First-principles data

formula & space group & case & theory & remark & result \\
\hline
interstitial O near the interface of orthorhombic HfO2(100) on amorphous SiO2 & - & 6.2 Å into the amorphous SiO2 from interface 2, bonded to 2 Si at charge 0, bonded to 2 Si at charge -2 & HISS & one site in one model; a metastable level in HSE06; the defect moves or rebonds away from this site; its depth differs with its charge; the same calculation in HSE06 missed its lab check & transition level above valence band of orthorhombic HfO2 (0/-1) 3.85 eV; transition level above valence band of orthorhombic HfO2 (-1/-2) 3.22 eV \\
a-In–Ga–Zn–O with cation ratio In:Ga:Zn = 2:1:1 & - & In atom (neighbours O at 2.10, 2.14, 2.17, 2.25, 2.25 and 2.33 Å; nearest metal Ga at 3.07 Å; 4.38 Å from the defect) at an O vacancy (charge +1; the missing O was bonded to 3 In and 1 Zn; nearest metals In at 1.4 Å, In at 2.5 Å, In at 2.6 Å, Zn at 2.6 Å and Zn at 3.6 Å) & LAK on r2SCAN geometries & a learned potential made the glass; it may ionize in a larger cell; this form is never the stable one in HSE06 & net s spin on the atom (in its PAW sphere) 0.006 electrons; net p spin on the atom (in its PAW sphere) 0.002 electrons; net d spin on the atom (in its PAW sphere) 0.000 electrons \\
AlN & P63mc & ordered alloy with Fe on 1 of 8 Al sites, wurtzite structure, neutral Al7FeN8 cell of symmetry P3m1, in tension along [0001], other stresses relaxed & DFT-r2SCAN & - & true tensile stress (at 1% tensile strain) 3.29 GPa; true tensile stress (at 2.5% tensile strain) 8.38 GPa; true tensile stress (at 5% tensile strain) 16.9 GPa; true tensile stress (at 7.5% tensile strain) 25.1 GPa; true tensile stress (at 10% tensile strain) 32.3 GPa; true tensile stress (at 12.5% tensile strain) 37.9 GPa \\
initially bare Si0.5Ge0.5(100), with buckled dimers (p(2×2)), after adsorbing 0.8 HCl per nm² & - & removal of one surface atom as GeH(g), 1.23 nm² supercell & HSE06//r2SCAN+rVV10 & not checked against measurements; an upper bound; one random arrangement of the alloy & removal energy (at the easiest site found, with any ligands taken from the surface) 5.79 eV \\
β-Ga$_2$O$_3$ & C2/m & Fe on the Ga site (Fe$_\text{Ga}$), charge +1, spin 2, on the Ga site with 6 O at a mean 2.00 Å, about C1 symmetry, nucleus: Ga with 4 O at 1.82 to 1.90 Å, 3.32 Å from the atom with the most spin & DFT-HSE06 & the ground state is unsure; the isotropic part lacks core polarization & isotropic ⁶⁹Ga hyperfine coupling a 8.56 MHz; axial ⁶⁹Ga hyperfine coupling b (A∥ = a + 2b) 0.86 MHz \\
reaction Rh(C2H4)2(Cp)* → Rh(cyclo[CCHCHCHCH])(C2H4)2* + H* on Rh(111) precovered with 1.3 (Cp) per nm² & - & supercell area of 1.57 nm² & harmonic transition-state theory on optB88-vdW//rev-vdW-DF2 & the same calculation in rev-vdW-DF2 missed its lab check on clean surfaces' barriers; any barrier to entering the layer is left out; may be too fast, as any rise to the separated fragments isn't counted & log10 of the reaction probability per collision from the gas (300 °C, if the layer doesn't block it) 0.0 \\
La-substituted wurtzite Al$_{0.83}$Sc$_{0.17}$N (8.33% cation-site substitution) & - & zero pressure, one Al$_{36}$Sc$_8$La$_4$N$_{48}$ SQS & r2SCAN+rVV10 & - & mean Born effective charge of N (perpendicular to c) -2.79 e; mean Born effective charge of N (along c) -2.93 e \\
amorphous InGaZnO$_4$ generated with a cooling rate of 3 K/ps & - & O atom (bonded to 3 Ga at 1.90 to 1.98 Å), quenched, defect-free, sample ID 3 & HSE06 on r2SCAN geometries & such values missed their lab check; a learned potential made the glass & quadrupole coupling C_Q of ¹⁷O 3.55 MHz \\
ZrO$_2$:Al,Ga (P21/c monoclinic), Al on 6.25% and Ga on 6.25% of cation sites, compensating vacancies on 3.12% of O sites & - & zero pressure, one Zr$_{28}$Al$_2$Ga$_2$O$_{62}$ SQS & r2SCAN+rVV10 & - & effective coordination number of O 3.2; mean bond length of O 2.101 Å \\
gas-phase dissociative electron attachment e⁻ + Rh(C5Me5)(CO)2 → Rh(C5Me5)(CO)⁻ + CO & - & - & r2SCAN-D4//ωB97X-D3(BJ) & not checked against measurements & thermochemical threshold energy at 0 K 1.19 eV \\
α-GaN & - & interstitial Ni atom (Ni$_\text{i}$), charge +1, spin 1/2, about Cs symmetry, nucleus: Ga with 4 N at 1.90 to 2.04 Å and 1 Ni at 2.38 Å, 2.38 Å from the atom with the most spin & PBEsol on HSE06 geometries & the sign means little, as η is near 1 & quadrupole coupling eQVzz/h of ⁶⁹Ga 28.4 MHz \\
gaseous Co(MeCp)H & - & name: hydrido(methylcyclopentadienyl)cobalt & ωB97M-V//ωB97X-D3(BJ) & - & ground-state spin multiplicity 4 \\
NH$_2$/NH-terminated amorphous Si$_3$N$_4$ (4.3 NH$_2$/nm², 4.3 NH/nm²) & - & MoO2Cl2 adsorbed on a full inhibitor layer of CF3C2H4SH (bound by CF3C2H4SH + NH2* → C3H4SF3* + NH3; 3.4 per nm²), surface cell area 1.16 nm² & transition-state theory on r2SCAN+rVV10 & not checked against measurements; one patch of a glass that a learned potential made; the slab has a lower form; with estimated vibrations & log10 of the rate constant of molecular desorption in s⁻¹ (250 °C) 12.4 \\
clean monoclinic HfO$_2$(001) surface & - & etch step COF2(g) → COF (on 1 Hf and 1 O) + F (on 2 Hf) (COF2 breaking its C-F bond), 1.06 nm² supercell & ωB97M-V//r2SCAN+rVV10 & not checked against measurements; the surface is metastable, as it has a lower form & adsorption energy before reaction (negative if bound) -0.92 eV; reaction energy (from the separated reactants to the product) -3.70 eV \\
OH-terminated m-ZrO$_2$($\bar{1}$11) (4.5 bridging OH nm⁻²) & - & surface Zr atom (bonded to 7 O, and to O of the adsorbate; 1.5 Å below the adsorbate-free surface's top heavy atom) beside reacted tBuCOOH (split into C5H9O2 (on Zr) and H (on O)), θ = 0.75 nm⁻² & HSE06 ΔSCF on r2SCAN+rVV10 geometries & its lab check passed, but had no case like this; other products may be lower; less sure for a transition metal in a compound & core-level Zr 3d5/2 binding-energy shift (relative to the substrate's own line) 0.60 eV \\
K adatom on a free-standing GaSe monolayer containing a single top-layer Se vacancy & - & landing site for approach from below & r2SCAN+rVV10 & this method missed its lab check & height above the sheet's mid-plane -4.81 Å \\